First-principles data

TiNi6Zn (Cmmm) by r2SCAN -> bulk modulus 197 GPa